Relaxed structures from a DFT study of the reaction O-GaEt2* + H2O2 → O-GaEt(OEt)* + H2O (oxidant's insertion; following O-H* + GaEt3 → O-GaEt2* + C2H6; the grafted Ga is bonded to one O and one OH of the surface) on hydroxylated β-Ga2O3(010), with 5.8 terminal OH and 5.8 bridging OH per nm²

They can include metastable forms and reference structures, such as a clean host or a free molecule. Learned potentials proposed many of the starting structures, and made any amorphous part.

A slab (C4Ga49H41O89), relaxed in r2SCAN+rVV10 with the first 64 atoms held:
183
Lattice="11.595 0 0 -2.9132 11.8541 0 0 0 27.5" pbc="T T F"
H 0.086 2.013 6
H 5.876 2.017 6.003
H 3.481 5.823 6.08
H 9.279 5.826 6.08
H 0.776 6.104 6.14
H 6.575 6.106 6.142
H 3.143 9.469 6.338
H 8.938 9.467 6.337
O 2.661 6.245 6.366
O 8.458 6.245 6.366
O -0.102 5.953 6.536
O 5.697 5.956 6.538
O 2.764 10.25 6.752
O 8.56 10.249 6.75
O -0.211 1.915 6.909
O 5.583 1.913 6.912
H -0.789 7.461 7.334
H 5.008 7.463 7.335
H 4.661 0.448 7.402
H 10.461 0.448 7.402
H -1.98 11.414 7.382
H 3.818 11.414 7.382
H 4.384 3.201 7.571
H 10.173 3.206 7.567
Ga 0.117 4.928 8.009
Ga 5.914 4.929 8.009
Ga 2.827 6.977 7.999
Ga 8.624 6.977 8
O 1.466 0.061 8.066
O 7.262 0.062 8.067
O -1.32 7.886 8.054
O 4.476 7.888 8.054
O 1.3 11.826 8.138
O 7.098 11.827 8.137
O 1.547 3.789 8.156
O 7.344 3.789 8.156
O 4.306 3.982 8.152
O 10.102 3.982 8.155
O 1.374 8.075 8.206
O 7.172 8.075 8.206
Ga 1.709 9.922 8.244
Ga 7.506 9.922 8.244
Ga 1.116 1.959 8.26
Ga 6.912 1.959 8.261
Ga 2.921 4.041 9.534
Ga 8.717 4.042 9.535
Ga 4.236 1.048 9.644
Ga 10.034 1.049 9.644
O 2.686 2.036 9.598
O 8.483 2.036 9.598
O 0.06 5.902 9.586
O 5.857 5.903 9.587
O 2.857 5.961 9.554
O 8.654 5.961 9.554
Ga -0.03 7.827 9.558
Ga 5.768 7.827 9.558
O 0.17 9.834 9.603
O 5.967 9.835 9.604
Ga -1.381 10.825 9.586
Ga 4.416 10.825 9.586
O 2.834 9.941 9.747
O 8.632 9.941 9.747
O 0.026 1.931 9.768
O 5.823 1.93 9.769
O 4.152 3.974 11.046
O 9.946 3.983 11.046
O -1.299 7.883 11.039
O 4.505 7.879 11.039
O 1.54 3.845 11.134
O 7.339 3.849 11.131
Ga -0.036 4.838 11.068
Ga 5.762 4.837 11.07
Ga 2.897 7.005 11.069
Ga 8.692 6.998 11.081
O 1.33 8.018 11.139
O 7.126 8.012 11.139
O 4.276 0.047 11.189
O 10.073 0.047 11.187
Ga 1.329 1.868 11.221
Ga 7.128 1.869 11.221
Ga 1.552 9.993 11.213
Ga 7.348 9.992 11.211
O -1.399 11.814 11.156
O 4.397 11.813 11.158
Ga 2.988 4.035 12.561
Ga 8.777 4.046 12.563
O 0.053 5.913 12.563
O 5.846 5.897 12.575
O 2.811 5.951 12.579
O 8.614 5.964 12.604
Ga -0.137 7.824 12.558
Ga 5.676 7.812 12.562
O 5.89 9.794 12.649
Ga 4.358 1.067 12.731
Ga 10.149 1.06 12.735
O 0.174 1.912 12.745
O 5.972 1.927 12.745
O 2.778 2.059 12.66
O 8.576 2.06 12.655
O 0.089 9.798 12.653
O 2.711 9.946 12.747
O 8.506 9.936 12.742
Ga -1.48 10.813 12.71
Ga 4.326 10.817 12.716
O 4.29 4.015 14.009
O 10.092 4.021 13.98
O -1.422 7.839 14.04
O 4.38 7.835 14.004
Ga 0.084 4.901 14.08
Ga 5.885 4.893 14.1
Ga 2.802 6.941 14.121
O 1.63 3.906 14.168
O 7.437 3.912 14.166
Ga 8.596 6.917 14.183
O 1.257 7.946 14.152
O 7.043 7.928 14.179
Ga 7.238 9.948 14.225
Ga 1.455 9.966 14.231
O 4.271 0.036 14.254
O 10.058 0.024 14.252
Ga 1.402 1.892 14.264
Ga 7.225 1.911 14.259
O -1.426 11.82 14.266
O 4.362 11.839 14.263
Ga 3.191 3.994 15.513
Ga 9.058 4.014 15.533
Ga -0.253 7.833 15.491
Ga 5.476 7.845 15.524
O 2.782 2.16 15.633
O 8.603 2.179 15.626
O 5.896 5.946 15.643
O 0.096 5.965 15.607
O 0.053 9.681 15.585
O 5.819 9.691 15.569
O 0.04 1.939 15.659
O 5.833 1.971 15.652
O 2.832 5.883 15.66
O 8.695 5.901 15.74
O 8.535 9.882 15.722
Ga 4.219 1.036 15.815
Ga 10.016 1.021 15.821
O 2.738 9.909 15.755
Ga -1.406 10.778 15.792
Ga 4.393 10.816 15.808
H -0.06 2.741 16.22
H 5.802 2.733 16.256
H -0.354 5.384 16.289
H 5.39 5.457 16.339
H 3.36 6.415 16.339
H 8.012 10.316 16.442
H 2.201 10.352 16.459
O 10.467 4.004 16.789
O 4.493 4.058 16.883
O 4.334 7.531 16.968
O -1.199 7.723 17.16
H 3.868 8.316 17.273
O 1.509 11.849 17.277
O 7.325 11.807 17.265
Ga 8.728 6.747 17.436
H 6.952 8.608 17.411
O 4.568 11.548 17.441
O -1.241 11.406 17.475
H 10.135 4.365 17.649
H 6.661 0.112 17.733
H -1.175 8.551 17.655
H 0.628 11.681 17.66
H 6.454 11.662 17.675
H 0.874 0.017 17.758
H 4.175 4.05 17.789
H 6.887 4.326 17.862
C 7.381 7.953 18.172
H 8.025 3.016 18.254
O 9.255 5.417 18.599
H 6.553 7.359 18.564
C 7.419 3.822 18.678
H 8.745 9.516 18.872
H 6.666 3.369 19.329
C 8.002 8.82 19.273
C 8.281 4.818 19.437
H 7.243 9.43 19.769
H 7.644 5.586 19.897
H 8.493 8.216 20.041
H 8.81 4.311 20.252

A slab (C4Ga49H41O89), relaxed in r2SCAN+rVV10 with the first 64 atoms held:
183
Lattice="11.595 0 0 -2.9132 11.8541 0 0 0 27.5" pbc="T T F"
H 0.086 2.013 6
H 5.876 2.017 6.003
H 3.481 5.823 6.08
H 9.279 5.826 6.08
H 0.776 6.104 6.14
H 6.575 6.106 6.142
H 3.143 9.469 6.338
H 8.938 9.467 6.337
O 2.661 6.245 6.366
O 8.458 6.245 6.366
O -0.102 5.953 6.536
O 5.697 5.956 6.538
O 2.764 10.25 6.752
O 8.56 10.249 6.75
O -0.211 1.915 6.909
O 5.583 1.913 6.912
H -0.789 7.461 7.334
H 5.008 7.463 7.335
H 4.661 0.448 7.402
H 10.461 0.448 7.402
H -1.98 11.414 7.382
H 3.818 11.414 7.382
H 4.384 3.201 7.571
H 10.173 3.206 7.567
Ga 0.117 4.928 8.009
Ga 5.914 4.929 8.009
Ga 2.827 6.977 7.999
Ga 8.624 6.977 8
O 1.466 0.061 8.066
O 7.262 0.062 8.067
O -1.32 7.886 8.054
O 4.476 7.888 8.054
O 1.3 11.826 8.138
O 7.098 11.827 8.137
O 1.547 3.789 8.156
O 7.344 3.789 8.156
O 4.306 3.982 8.152
O 10.102 3.982 8.155
O 1.374 8.075 8.206
O 7.172 8.075 8.206
Ga 1.709 9.922 8.244
Ga 7.506 9.922 8.244
Ga 1.116 1.959 8.26
Ga 6.912 1.959 8.261
Ga 2.921 4.041 9.534
Ga 8.717 4.042 9.535
Ga 4.236 1.048 9.644
Ga 10.034 1.049 9.644
O 2.686 2.036 9.598
O 8.483 2.036 9.598
O 0.06 5.902 9.586
O 5.857 5.903 9.587
O 2.857 5.961 9.554
O 8.654 5.961 9.554
Ga -0.03 7.827 9.558
Ga 5.768 7.827 9.558
O 0.17 9.834 9.603
O 5.967 9.835 9.604
Ga -1.381 10.825 9.586
Ga 4.416 10.825 9.586
O 2.834 9.941 9.747
O 8.632 9.941 9.747
O 0.026 1.931 9.768
O 5.823 1.93 9.769
O 4.152 3.975 11.047
O 9.947 3.98 11.045
O -1.298 7.884 11.039
O 4.504 7.879 11.039
O 1.54 3.844 11.135
O 7.339 3.848 11.13
Ga -0.036 4.837 11.067
Ga 5.762 4.838 11.071
Ga 2.897 7.004 11.07
Ga 8.692 7.002 11.076
O 1.33 8.017 11.14
O 7.126 8.014 11.138
O 4.275 0.046 11.189
O 10.073 0.048 11.188
Ga 1.329 1.868 11.222
Ga 7.127 1.869 11.222
Ga 1.552 9.992 11.214
Ga 7.347 9.993 11.21
O -1.399 11.813 11.157
O 4.395 11.813 11.158
Ga 2.989 4.034 12.562
Ga 8.777 4.046 12.56
O 0.053 5.912 12.562
O 2.811 5.95 12.581
O 5.846 5.899 12.574
O 8.614 5.964 12.595
Ga -0.137 7.823 12.56
Ga 5.675 7.814 12.563
O 5.888 9.797 12.648
Ga 4.357 1.064 12.732
Ga 10.149 1.062 12.735
O 0.175 1.912 12.746
O 5.971 1.924 12.745
O 2.779 2.058 12.662
O 8.575 2.06 12.655
O 0.089 9.797 12.656
O 2.709 9.944 12.75
O 8.505 9.939 12.743
Ga -1.48 10.814 12.711
Ga 4.323 10.818 12.717
O 4.294 4.016 14.009
O 10.093 4.02 13.976
O -1.422 7.839 14.039
O 4.378 7.833 14.006
Ga 0.086 4.898 14.079
Ga 5.887 4.897 14.1
Ga 2.801 6.937 14.126
O 1.634 3.906 14.169
O 7.436 3.912 14.161
Ga 8.592 6.924 14.166
O 1.255 7.941 14.157
O 7.039 7.934 14.171
Ga 1.451 9.959 14.234
Ga 7.235 9.953 14.224
O 4.266 0.03 14.255
O 10.058 0.029 14.254
Ga 1.403 1.893 14.267
Ga 7.222 1.912 14.26
O -1.426 11.821 14.268
O 4.36 11.84 14.264
Ga 3.204 3.993 15.518
Ga 9.055 4.022 15.525
Ga -0.261 7.822 15.497
Ga 5.475 7.847 15.525
O 2.785 2.162 15.638
O 8.598 2.185 15.63
O 0.093 5.956 15.61
O 5.901 5.95 15.642
O 0.047 9.669 15.594
O 5.816 9.692 15.565
O 0.037 1.946 15.66
O 5.83 1.968 15.651
O 2.837 5.878 15.667
O 8.681 5.908 15.716
O 8.534 9.882 15.721
Ga 4.218 1.03 15.815
Ga 10.012 1.028 15.824
O 2.735 9.907 15.756
Ga -1.407 10.776 15.794
Ga 4.39 10.816 15.808
H -0.057 2.745 16.226
H 5.786 2.739 16.245
H -0.368 5.376 16.29
H 5.409 5.456 16.345
H 3.365 6.41 16.346
H 8.01 10.319 16.439
H 2.2 10.349 16.462
O 10.45 4.02 16.797
O 4.52 4.055 16.882
O 4.344 7.529 16.974
O -1.209 7.685 17.173
H 3.884 8.313 17.291
O 1.509 11.844 17.278
O 7.326 11.806 17.261
Ga 8.676 6.763 17.406
H 6.922 8.67 17.414
O 4.572 11.538 17.444
O -1.239 11.425 17.468
H 10.071 4.359 17.646
H 0.876 0.039 17.747
H 6.674 0.117 17.736
H -1.18 8.507 17.679
H 0.628 11.68 17.661
H 6.455 11.662 17.674
H 4.204 4.029 17.789
C 7.385 8.022 18.16
O 9.032 5.343 18.524
H 6.98 4.945 18.594
H 6.574 7.442 18.608
H 8.802 9.58 18.765
H 8.05 3.606 19.007
C 7.915 4.691 19.119
C 8.074 8.898 19.213
H 7.347 9.525 19.735
H 8.595 8.3 19.966
C 7.786 5.051 20.584
H 7.607 6.121 20.703
H 6.957 4.51 21.046
H 8.705 4.796 21.114

A slab (C4Ga49H41O89), relaxed in r2SCAN+rVV10 with the first 64 atoms held:
183
Lattice="11.595 0 0 -2.9132 11.8541 0 0 0 27.5" pbc="T T F"
H 0.086 2.013 6
H 5.876 2.017 6.003
H 3.481 5.823 6.08
H 9.279 5.826 6.08
H 0.776 6.104 6.14
H 6.575 6.106 6.142
H 3.143 9.469 6.338
H 8.938 9.467 6.337
O 2.661 6.245 6.366
O 8.458 6.245 6.366
O -0.102 5.953 6.536
O 5.697 5.956 6.538
O 2.764 10.25 6.752
O 8.56 10.249 6.75
O -0.211 1.915 6.909
O 5.583 1.913 6.912
H -0.789 7.461 7.334
H 5.008 7.463 7.335
H 4.661 0.448 7.402
H 10.461 0.448 7.402
H -1.98 11.414 7.382
H 3.818 11.414 7.382
H 4.384 3.201 7.571
H 10.173 3.206 7.567
Ga 0.117 4.928 8.009
Ga 5.914 4.929 8.009
Ga 2.827 6.977 7.999
Ga 8.624 6.977 8
O 1.466 0.061 8.066
O 7.262 0.062 8.067
O -1.32 7.886 8.054
O 4.476 7.888 8.054
O 1.3 11.826 8.138
O 7.098 11.827 8.137
O 1.547 3.789 8.156
O 7.344 3.789 8.156
O 4.306 3.982 8.152
O 10.102 3.982 8.155
O 1.374 8.075 8.206
O 7.172 8.075 8.206
Ga 1.709 9.922 8.244
Ga 7.506 9.922 8.244
Ga 1.116 1.959 8.26
Ga 6.912 1.959 8.261
Ga 2.921 4.041 9.534
Ga 8.717 4.042 9.535
Ga 4.236 1.048 9.644
Ga 10.034 1.049 9.644
O 2.686 2.036 9.598
O 8.483 2.036 9.598
O 0.06 5.902 9.586
O 5.857 5.903 9.587
O 2.857 5.961 9.554
O 8.654 5.961 9.554
Ga -0.03 7.827 9.558
Ga 5.768 7.827 9.558
O 0.17 9.834 9.603
O 5.967 9.835 9.604
Ga -1.381 10.825 9.586
Ga 4.416 10.825 9.586
O 2.834 9.941 9.747
O 8.632 9.941 9.747
O 0.026 1.931 9.768
O 5.823 1.93 9.769
O 9.952 3.973 11.041
O -1.291 7.886 11.036
O 1.543 3.849 11.136
O 7.338 3.847 11.123
O 4.149 3.981 11.05
Ga -0.035 4.836 11.069
Ga 5.763 4.841 11.074
Ga 2.906 7 11.078
Ga 8.69 7.016 11.062
O 4.511 7.877 11.057
O 1.335 8.016 11.139
O 7.122 8.015 11.139
O 4.275 0.045 11.189
O 10.066 0.049 11.188
Ga 1.33 1.868 11.217
Ga 7.125 1.868 11.218
Ga 1.554 9.992 11.215
Ga 7.338 9.99 11.203
O -1.394 11.812 11.159
O 4.389 11.812 11.157
Ga 8.775 4.044 12.544
Ga -0.113 7.817 12.548
Ga 2.984 4.051 12.565
O 0.065 5.907 12.567
O 5.849 5.893 12.579
O 2.825 5.971 12.605
O 8.622 5.959 12.567
Ga 5.665 7.811 12.609
O 5.882 9.804 12.642
Ga 4.347 1.064 12.731
Ga 10.145 1.064 12.734
O 0.171 1.913 12.735
O 5.96 1.925 12.737
O 2.771 2.062 12.665
O 8.572 2.061 12.651
O 0.091 9.795 12.663
O 8.494 9.948 12.725
Ga -1.485 10.805 12.711
Ga 4.316 10.815 12.715
O 2.71 9.931 12.756
O 4.28 4.004 14.014
O 10.09 4.029 13.981
O -1.394 7.814 14.008
O 7.419 3.904 14.14
Ga 0.078 4.918 14.098
Ga 5.866 4.901 14.109
Ga 8.598 6.947 14.112
O 4.453 7.814 14.103
Ga 1.397 1.891 14.249
Ga 7.199 1.906 14.249
O 1.618 3.918 14.175
Ga 2.855 6.968 14.159
O 1.271 7.942 14.178
O 7.048 7.929 14.155
Ga 1.449 9.954 14.243
Ga 7.206 9.97 14.202
O 4.256 0.027 14.253
O 10.061 0.041 14.264
O -1.445 11.812 14.274
O 4.34 11.843 14.257
Ga 3.174 3.997 15.513
Ga 8.988 4.004 15.475
Ga -0.281 7.847 15.488
O 5.823 9.737 15.549
O 0.014 1.977 15.616
O 2.757 2.158 15.629
O 8.573 2.177 15.615
O 8.669 5.889 15.643
O 0.043 9.676 15.622
O 8.596 9.795 15.56
O 5.81 1.965 15.653
O 2.829 5.879 15.685
O 5.899 5.879 15.684
O 0.068 5.976 15.652
Ga 5.643 7.843 15.681
Ga 4.194 1.035 15.807
Ga 10.004 1.026 15.832
O 2.725 9.918 15.778
Ga -1.433 10.777 15.804
Ga 4.389 10.82 15.804
H 5.751 2.74 16.24
H -0.064 2.787 16.153
H 3.395 6.414 16.346
H 8.173 9.36 16.326
H 5.371 5.393 16.363
H -0.395 5.471 16.363
H 2.185 10.368 16.475
O 10.318 4.069 16.845
O 4.458 4.012 16.906
O 4.29 7.555 16.969
H 3.701 8.315 17.048
O -1.384 7.721 17.114
O 7.225 7.984 17.113
O 4.367 0.003 17.282
Ga 8.574 6.666 17.318
O 10.218 0.275 17.446
O 4.546 11.562 17.441
O -1.354 11.411 17.486
H 0.728 0 17.713
H 6.637 0.132 17.715
H 10.086 3.662 17.684
H -1.33 8.514 17.662
H 0.572 11.701 17.665
H 9.333 0.04 17.776
H 4.116 3.942 17.801
H 7.737 3.711 17.887
H 6.036 9.348 18.086
C 6.761 8.577 18.354
H 6.423 4.724 18.459
H 8.405 9.967 18.56
C 7.429 4.376 18.702
C 8.389 5.551 18.913
H 6.235 7.813 18.935
C 7.897 9.193 19.139
H 9.382 5.207 19.21
H 8.628 8.446 19.467
H 7.356 3.746 19.594
H 8.024 6.179 19.73
H 7.503 9.669 20.039

A slab (C4Ga49H41O89), relaxed in r2SCAN+rVV10 with the first 64 atoms held:
183
Lattice="11.595 0 0 -2.9132 11.8541 0 0 0 27.5" pbc="T T F"
H 0.086 2.013 6
H 5.876 2.017 6.003
H 3.481 5.823 6.08
H 9.279 5.826 6.08
H 0.776 6.104 6.14
H 6.575 6.106 6.142
H 3.143 9.469 6.338
H 8.938 9.467 6.337
O 2.661 6.245 6.366
O 8.458 6.245 6.366
O -0.102 5.953 6.536
O 5.697 5.956 6.538
O 2.764 10.25 6.752
O 8.56 10.249 6.75
O -0.211 1.915 6.909
O 5.583 1.913 6.912
H -0.789 7.461 7.334
H 5.008 7.463 7.335
H 4.661 0.448 7.402
H 10.461 0.448 7.402
H -1.98 11.414 7.382
H 3.818 11.414 7.382
H 4.384 3.201 7.571
H 10.173 3.206 7.567
Ga 0.117 4.928 8.009
Ga 5.914 4.929 8.009
Ga 2.827 6.977 7.999
Ga 8.624 6.977 8
O 1.466 0.061 8.066
O 7.262 0.062 8.067
O -1.32 7.886 8.054
O 4.476 7.888 8.054
O 1.3 11.826 8.138
O 7.098 11.827 8.137
O 1.547 3.789 8.156
O 7.344 3.789 8.156
O 4.306 3.982 8.152
O 10.102 3.982 8.155
O 1.374 8.075 8.206
O 7.172 8.075 8.206
Ga 1.709 9.922 8.244
Ga 7.506 9.922 8.244
Ga 1.116 1.959 8.26
Ga 6.912 1.959 8.261
Ga 2.921 4.041 9.534
Ga 8.717 4.042 9.535
Ga 4.236 1.048 9.644
Ga 10.034 1.049 9.644
O 2.686 2.036 9.598
O 8.483 2.036 9.598
O 0.06 5.902 9.586
O 5.857 5.903 9.587
O 2.857 5.961 9.554
O 8.654 5.961 9.554
Ga -0.03 7.827 9.558
Ga 5.768 7.827 9.558
O 0.17 9.834 9.603
O 5.967 9.835 9.604
Ga -1.381 10.825 9.586
Ga 4.416 10.825 9.586
O 2.834 9.941 9.747
O 8.632 9.941 9.747
O 0.026 1.931 9.768
O 5.823 1.93 9.769
O 4.15 3.982 11.048
O 9.954 3.977 11.042
O -1.291 7.883 11.041
O 7.34 3.848 11.126
O 1.541 3.853 11.135
Ga -0.036 4.847 11.079
Ga 5.764 4.842 11.073
Ga 2.907 7.003 11.077
Ga 8.691 7.009 11.069
O 4.514 7.877 11.058
O 1.335 8.015 11.142
O 7.124 8.011 11.14
O 4.274 0.043 11.189
O 10.072 0.042 11.18
Ga 1.329 1.874 11.211
Ga 7.124 1.87 11.218
Ga 1.557 9.988 11.217
Ga 7.339 9.981 11.206
O -1.398 11.818 11.151
O 4.39 11.813 11.157
O 8.572 2.059 12.645
Ga 8.782 4.044 12.551
Ga 2.983 4.057 12.561
O 0.058 5.91 12.584
O 5.852 5.889 12.581
O 2.824 5.974 12.603
O 8.628 5.958 12.581
Ga -0.12 7.818 12.558
Ga 5.663 7.809 12.618
O 5.886 9.806 12.639
Ga 4.352 1.063 12.729
Ga 10.142 1.061 12.716
O 0.162 1.923 12.736
O 5.963 1.925 12.739
O 2.773 2.061 12.652
O 0.096 9.793 12.662
O 8.5 9.941 12.734
Ga -1.481 10.8 12.691
Ga 4.32 10.815 12.715
O 2.711 9.936 12.76
O 4.278 3.985 14.009
O 10.098 4.003 13.983
O -1.416 7.85 14.019
Ga 0.077 4.913 14.12
Ga 5.864 4.885 14.104
Ga 8.589 6.949 14.129
O 4.449 7.824 14.1
O 10.07 0.04 14.242
Ga 1.412 1.903 14.211
Ga 7.217 1.907 14.248
O 1.619 3.91 14.156
O 7.423 3.894 14.15
Ga 2.854 6.971 14.157
O 7.049 7.942 14.155
O 1.268 7.952 14.194
Ga 7.209 9.95 14.204
Ga 1.449 9.957 14.246
O -1.411 11.826 14.23
O 4.268 0.032 14.257
O 4.351 11.846 14.255
Ga 3.172 4.001 15.511
Ga 9.002 4.022 15.493
Ga -0.299 7.84 15.5
O 5.823 9.735 15.549
O 2.756 2.156 15.625
O 8.62 2.177 15.612
O 0.029 9.685 15.629
O 0.095 1.964 15.727
O 5.838 1.961 15.665
O 2.807 5.866 15.67
O 5.852 5.874 15.661
O 8.627 5.896 15.651
O 0.037 5.973 15.66
Ga 5.627 7.833 15.716
O 8.541 9.888 15.678
Ga 10.035 1.031 15.798
Ga 4.209 1.051 15.802
O 2.72 9.945 15.792
Ga -1.423 10.801 15.763
Ga 4.397 10.826 15.803
H 5.776 2.739 16.249
H -0.489 5.43 16.331
H 3.353 6.432 16.334
H 0.663 1.624 16.444
H 5.365 5.367 16.356
H 7.994 10.192 16.428
H 2.183 10.405 16.486
H 3.552 8.362 16.838
O 4.465 3.996 16.899
O 10.19 4.253 16.925
O 4.162 7.615 16.904
H 10.721 3.469 17.097
O -1.428 7.752 17.093
O 7.046 7.801 17.176
O 4.364 0.014 17.278
O 10.25 0.087 17.326
Ga 8.549 6.663 17.34
O -1.423 11.702 17.34
O 4.604 11.586 17.426
H -1.356 8.537 17.646
H 6.734 0.216 17.709
H -2.323 11.728 17.705
H 0.58 11.745 17.685
H 6.447 11.819 17.706
H 4.144 3.994 17.804
H 6.371 9.606 17.881
H 7.629 3.846 18.235
C 6.861 8.715 18.276
H 7.852 9.03 18.639
H 6.456 5.026 18.826
C 7.445 4.597 19.011
C 8.539 5.667 19.014
H 5.061 7.841 19.037
H 9.522 5.215 19.134
C 6.038 8.143 19.411
H 8.393 6.368 19.84
H 6.521 7.284 19.877
H 7.4 4.061 19.963
H 5.901 8.912 20.175
